{"compound": "monoclinic Tl₃CeBr₂Cl₆", "space_group": "#10", "method": "r2SCAN+rVV10", "Bader partial charge averaged over Tl sites [e]": 0.81, "Bader partial charge averaged over Ce sites [e]": 2.20, "Bader partial charge averaged over Br sites [e]": -0.46, "Bader partial charge averaged over Cl sites [e]": -0.62}
{"compound": "tetragonal SrNiPdSb₂", "space_group": "#129", "method": "r²SCAN", "Bader partial charge averaged over Sr sites [e]": 1.42, "Bader partial charge averaged over Ni sites [e]": -0.27, "Bader partial charge averaged over Pd sites [e]": -0.75, "Bader partial charge averaged over Sb sites [e]": -0.20}
{"compound": "chondrodite Mg₅Si₂O₈F₂", "method": "r²SCAN", "Bader partial charge averaged over Mg sites [e]": 1.77, "Bader partial charge averaged over Si sites [e]": 3.30, "Bader partial charge averaged over O sites [e]": -1.70, "Bader partial charge averaged over F sites [e]": -0.91}
{"compound": "monoclinic Sr₂Pt₂Ge", "space_group": "#15", "method": "r²SCAN", "Bader partial charge averaged over Sr sites [e]": 1.36, "Bader partial charge averaged over Pt sites [e]": -1.24, "Bader partial charge averaged over Ge sites [e]": -0.23}
{"compound": "monoclinic MgPd₄Cu", "space_group": "#12", "method": "r²SCAN", "Bader partial charge averaged over Mg sites [e]": 1.60, "Bader partial charge averaged over Pd sites [e]": -0.44, "Bader partial charge averaged over Cu sites [e]": 0.15}
{"compound": "Zn2NCl", "space_group": "Pna21", "method": "r²SCAN", "Bader partial charge averaged over Zn sites [e]": 1.10, "Bader partial charge averaged over N sites [e]": -1.48, "Bader partial charge averaged over Cl sites [e]": -0.72}
{"compound": "orthorhombic Y₅MgRh₆", "space_group": "#71", "method": "r²SCAN", "Bader partial charge averaged over Y sites [e]": 1.60, "Bader partial charge averaged over Mg sites [e]": 1.55, "Bader partial charge averaged over Rh sites [e]": -1.59}
{"compound": "cubic La₃Cu₃Bi₄", "space_group": "#220", "method": "r2SCAN+rVV10", "Bader partial charge averaged over La sites [e]": 1.48, "Bader partial charge averaged over Cu sites [e]": -0.41, "Bader partial charge averaged over Bi sites [e]": -0.80}
{"compound": "monoclinic Ta₂O₃(SO₃)₂", "space_group": "#14", "method": "r²SCAN", "Bader partial charge averaged over Ta sites [e]": 3.09, "Bader partial charge averaged over S sites [e]": 2.70, "Bader partial charge averaged over O sites [e]": -1.29}
{"compound": "triclinic C₃₄H₂₈O₂", "space_group": "#2", "method": "r2SCAN+rVV10", "Bader partial charge averaged over C sites [e]": 0.02, "Bader partial charge averaged over H sites [e]": 0.06, "Bader partial charge averaged over O sites [e]": -1.19}
{"compound": "Pd2Ag2AuIn2", "space_group": "C2/m", "method": "r²SCAN", "Bader partial charge averaged over Pd sites [e]": -0.33, "Bader partial charge averaged over Ag sites [e]": 0.00, "Bader partial charge averaged over Au sites [e]": -0.61, "Bader partial charge averaged over In sites [e]": 0.64}
{"compound": "rhombohedral Hg₄ZnTe₅", "space_group": "#160", "method": "r2SCAN+rVV10", "Bader partial charge averaged over Hg sites [e]": 0.16, "Bader partial charge averaged over Zn sites [e]": 0.61, "Bader partial charge averaged over Te sites [e]": -0.25}
{"compound": "AsI3", "space_group": "R-3", "method": "r2SCAN+rVV10", "Bader partial charge averaged over As sites [e]": 0.63, "Bader partial charge averaged over I sites [e]": -0.21}
{"compound": "rhombohedral La₂Ag₁₂Al₅", "space_group": "#166", "method": "r²SCAN", "Bader partial charge averaged over La sites [e]": 1.58, "Bader partial charge averaged over Ag sites [e]": -0.58, "Bader partial charge averaged over Al sites [e]": 0.75}
{"compound": "Ni3TeO8", "space_group": "P2", "method": "r2SCAN+U", "Bader partial charge averaged over Ni sites [e]": 1.52, "Bader partial charge averaged over Te sites [e]": 3.43, "Bader partial charge averaged over O sites [e]": -1.00}
{"compound": "mullite-type PbAlO(BO₃)", "method": "r²SCAN", "Bader partial charge averaged over Pb sites [e]": 1.38, "Bader partial charge averaged over Al sites [e]": 2.59, "Bader partial charge averaged over B sites [e]": 2.41, "Bader partial charge averaged over O sites [e]": -1.59}
{"compound": "C16H15NO", "space_group": "P1", "method": "r2SCAN+rVV10", "Bader partial charge averaged over C sites [e]": 0.11, "Bader partial charge averaged over H sites [e]": 0.05, "Bader partial charge averaged over O sites [e]": -1.25, "Bader partial charge averaged over N sites [e]": -1.29}
{"compound": "orthorhombic ZrNiH", "space_group": "#63", "method": "r²SCAN", "Bader partial charge averaged over Zr sites [e]": 1.63, "Bader partial charge averaged over Ni sites [e]": -0.97, "Bader partial charge averaged over H sites [e]": -0.66}
{"compound": "Ce2In", "space_group": "P63/mmc", "method": "r²SCAN", "Bader partial charge averaged over Ce sites [e]": 0.85, "Bader partial charge averaged over In sites [e]": -1.70}
{"compound": "orthorhombic Ba₅V₂O₄S₈", "space_group": "#64", "method": "r²SCAN", "Bader partial charge averaged over Ba sites [e]": 1.56, "Bader partial charge averaged over V sites [e]": 1.94, "Bader partial charge averaged over O sites [e]": -1.07, "Bader partial charge averaged over S sites [e]": -0.92}
{"compound": "monoclinic SrPd₃Sb₂", "space_group": "#12", "method": "r²SCAN", "Bader partial charge averaged over Sr sites [e]": 1.42, "Bader partial charge averaged over Pd sites [e]": -0.46, "Bader partial charge averaged over Sb sites [e]": -0.02}
{"compound": "C14H15ClN4O", "space_group": "P-1", "method": "r2SCAN+rVV10", "Bader partial charge averaged over C sites [e]": 0.36, "Bader partial charge averaged over H sites [e]": 0.11, "Bader partial charge averaged over O sites [e]": -1.20, "Bader partial charge averaged over N sites [e]": -1.29, "Bader partial charge averaged over Cl sites [e]": -0.21}
{"compound": "triclinic C₁₂H₁₀O₄", "space_group": "#2", "method": "r2SCAN+rVV10", "Bader partial charge averaged over C sites [e]": 0.29, "Bader partial charge averaged over H sites [e]": 0.13, "Bader partial charge averaged over O sites [e]": -1.20}
{"compound": "monoclinic Ba₄Rh₃O₁₀", "space_group": "#14", "method": "r²SCAN", "Bader partial charge averaged over Ba sites [e]": 1.61, "Bader partial charge averaged over Rh sites [e]": 1.52, "Bader partial charge averaged over O sites [e]": -1.10}